r2SCAN+U+rVV10 gives CrNbO$_{5}$ (space group P2$_{1}$/m, No. 11) a calculated band gap of 1.61 eV.

r²SCAN predicts that the (122) surface of TcNi2B2 (space group Pmmm) (no spin) has a work function of 5.02 eV.

r²SCAN gives Ca$_{2}$Os$_{2}$O$_{7}$ (space group C2, No. 5) a largest atomic moment of 1.25 μB and a magnetisation of 0.00 T.

r²SCAN gives TaFeSn4 (space group P4/nbm) a density of 9.32 g/cm³, an energy above competing phases of 192 meV/atom, a cohesive energy of 4.12 eV/atom and a states at Fermi level of 0.69 per eV per atom.

r2SCAN+U gives SrBiCdFeO$_{6}$ (space group Pc, No. 7) a shear modulus of 70 GPa and a Young's modulus of 181 GPa.

r2SCAN+U+rVV10 predicts that Cu4GeSi3O12 (space group Pmm2) has a formation energy of -1.97 eV/atom.

r²SCAN predicts that Ca$_{3}$Zn$_{2}$O$_{5}$ (space group P3m1, No. 156) has a volume of 13.0 Å³/atom.

r²SCAN predicts that GdBeC$_{2}$ (space group P4$_{2}$/mbc, No. 135) (remark: the magnetic order is undecided) has a net magnetic moment of 0.00 μB/atom.

r²SCAN predicts that Nd$_{2}$CuTiO$_{6}$ (space group P$\bar{1}$, No. 2) has a volume of 12.1 Å³/atom.

r2SCAN+U gives VSi(BO$_{3}$)$_{2}$ (space group R$\bar{3}$, No. 148) a net magnetic moment of 0.00 μB/atom.

r²SCAN gives the (801) surface plane of Ni$_{3}$Pd$_{5}$Ag (space group I4mm, No. 107) a surface energy of 1.54 J/m2.

r2SCAN+DMFT at 600 K with a fixed double counting, paramagnetic predicts that Ti$_{7}$Mn$_{8}$In (space group Pm$\bar{3}$m, No. 221) (double counting: fixed, bands: r2scan, kelvin: 600) has a paramagnet's gap by DMFT of 0.0 eV, a paramagnet's largest lasting local moment along one axis by DMFT of 0.94 μB and a largest instantaneous local moment along one axis by DMFT of 2.15 μB.